Calculations on a (100)-oriented Ca2Zr3O8 surface (C2/m, #12) (outermost layer Ca, subsurface 2 O, from the bulk band edges) with HSE yield an electron affinity (EA) of -0.05 eV.
With HSE, we obtain for a (10-10)-oriented ordered Mg0.2Hg0.8S surface (P3m1, #156) (outermost layer Hg5S5, subsurface Mg2Hg3S5, from the bulk band edges) an electron affinity (EA) of 5.45 eV.
With HSE, we obtain for a (10-10)-oriented Ba3ZrSn2O9 surface (P-3m1, #164) (outermost layer half a plane of O, subsurface BaSnO, 2 O and BaZrO, from the bulk band edges) an electron affinity (EA) of 2.70 eV.
With r²SCAN+U, we obtain for the (100) surface of DyMn2O5 (Pbam) (ending in 2 O over Dy, from the bulk band edges) (remark: 4f levels left out) an electron affinity (EA) of 3.89 eV.
Calculations on a (100)-oriented C7H12AgNO3S surface (C2, #5) (outermost layer H, subsurface C, half a plane of H, Ag, S and H, from the bulk band edges) with r²SCAN+rVV10 yield an electron affinity (EA) of 1.17 eV.
With r²SCAN+rVV10, we obtain for a (001)-oriented selenium monosulfide surface (P1, #1) (outermost layer half a plane of Se, subsurface S, Se and Se, from the bulk band edges) an electron affinity (EA) of 3.71 eV.
With r²SCAN+rVV10, we obtain for the (11-20) surface of HgCdTe2 (P3m1) (ending in HgCdTe2 over HgCdTe2, from the bulk band edges) an electron affinity (EA) of 4.95 eV.
With r²SCAN+rVV10, we obtain for a (010)-oriented KAl2Br7 surface (P21/c, #14) (outermost layer 2 Br, subsurface KBr2, from the bulk band edges) an electron affinity (EA) of 2.57 eV.
Calculations on a (001)-oriented SrGe2B2O8 surface (Pnma, #62) (outermost layer SrO3, subsurface 2 B, from the bulk band edges) with HSE yield an electron affinity (EA) of 2.15 eV.
Calculations on the (001) surface of SiS2 (P21/c) (ending in 2 S over S, from the bulk band edges) with HSE yield an electron affinity (EA) of 2.98 eV.
With r²SCAN+U, we obtain for a (111)-oriented Ni3O4 surface (Cmmm, #65) (outermost layer O, subsurface O and 2 Ni, from the bulk band edges) an electron affinity (EA) of 5.79 eV.
With r²SCAN, we obtain for a (211)-oriented Li4Ga3Si3O12Br surface (P-43n, #218) (outermost layer O, subsurface O, half a plane of Li, Li (out of LiO) and GaSiO, from the bulk band edges) an electron affinity (EA) of 3.20 eV.
Calculations on a (110)-oriented Cu2Ga2Te3S surface (C2, #5) (outermost layer Te, subsurface Ga, from the bulk band edges) with HSE yield an electron affinity (EA) of 3.79 eV.
With r²SCAN, we obtain for a (010)-oriented KAlAs2O7 surface (P-1, #2) (outermost layer half a plane of K2O2, subsurface AsO, from the bulk band edges) an electron affinity (EA) of 2.52 eV.
With r²SCAN+rVV10, we obtain for a (10-10)-oriented Sr2CaBi2 surface (P-3m1, #164) (outermost layer half a plane of Ca, subsurface SrBi, from the bulk band edges) an electron affinity (EA) of 2.22 eV.
Calculations on a (110)-oriented MgAl4O7 surface (C2/c, #15) (outermost layer O, subsurface Al, from the bulk band edges) with HSE yield an electron affinity (EA) of 1.80 eV.
With r²SCAN, we obtain for a (001)-oriented strontium zirconium trioxide surface (Cmcm, #63) (outermost layer O, subsurface Zr2O2, from the bulk band edges) an electron affinity (EA) of 1.73 eV.
With r²SCAN, we obtain for a (110)-oriented Hg2ZnS3 surface (Cmc21, #36) (outermost layer S, subsurface HgZnS, from the bulk band edges) an electron affinity (EA) of 5.16 eV.
With r²SCAN+rVV10, we obtain for the (101) surface of PdH2S4O14 (P21/c) (ending in O (out of SO3) over H, SO (out of SO3), half a plane of O, half a plane of O, O, half a plane of O, 2 O (out of SO3), S, H, Pd, S, SO2 (out of SO3) and 2 O, from the bulk band edges) an electron affinity (EA) of 5.61 eV.
With HSE, we obtain for a (110)-oriented AgCuInGaTe4 surface (I-4, #82) (outermost layer CuInTe2, subsurface Te, from the bulk band edges) an electron affinity (EA) of 4.18 eV.
With r²SCAN, we obtain for a (0001)-oriented norsethite barium magnesium carbonate surface (R-3m, #166) (outermost layer half a plane of Ba, subsurface CO3, from the bulk band edges) an electron affinity (EA) of -1.06 eV.
Calculations on a (100)-oriented dicalcium germanide surface (Pnma, #62) (outermost layer Ca, subsurface Ca and 2 Ge, from the bulk band edges) with r²SCAN yield an electron affinity (EA) of 1.78 eV.
Calculations on a (111)-oriented spinel MgRh2O4 surface (Fd-3m, #227) (outermost layer half a plane of Rh, subsurface Mg, from the bulk band edges) with r²SCAN yield an electron affinity (EA) of 2.28 eV.
Calculations on a (11-2)-oriented KGdW surface (C2/c, #15) (outermost layer 2 O, subsurface O, from the bulk band edges) with HSE yield an electron affinity (EA) of 3.60 eV.
Calculations on the (100) surface of In4As3P (Pmm2) (ending in In2As2 over In2AsP, from the bulk band edges) with r²SCAN+rVV10 yield an electron affinity (EA) of 4.81 eV.
Calculations on a (10-1)-oriented TaVO5 surface (P21/c, #14) (outermost layer O, subsurface O, O, V, V, O and TaO3, from the bulk band edges) with HSE yield an electron affinity (EA) of 6.31 eV.
With HSE, we obtain for the (20-1) surface of Ag2Al2Se3S (C2) (ending in Ag over S, from the bulk band edges) an electron affinity (EA) of 3.77 eV.
Calculations on a (021)-oriented CaPdPt2O6 surface (Cmmm, #65) (outermost layer 2 O, subsurface O, from the bulk band edges) with r²SCAN yield an electron affinity (EA) of 4.57 eV.
With r²SCAN, we obtain for a (110)-oriented strontium pyroantimonate weberite surface (outermost layer half a plane of O, subsurface O and 2 O, from the bulk band edges) an electron affinity (EA) of 4.34 eV.
With HSE, we obtain for a (0001)-oriented LiBaSb surface (P63/mmc, #194) (outermost layer half a plane of Ba, subsurface LiSb, from the bulk band edges) (remark: The ionisation energy lies outside the usual range, so it may be wrong) an electron affinity (EA) of 0.47 eV.
Calculations on a (110)-oriented Ag2SbBS4 surface (Pmn21, #31) (outermost layer BS, subsurface S, from the bulk band edges) with HSE yield an electron affinity (EA) of 4.15 eV.
Calculations on the (201) surface of Mg2GeS4 (Pnma) (ending in S (out of 3 S) over half a plane of Mg, MgS, 2 S (out of 3 S) and Ge, from the bulk band edges) with HSE yield an electron affinity (EA) of 3.43 eV.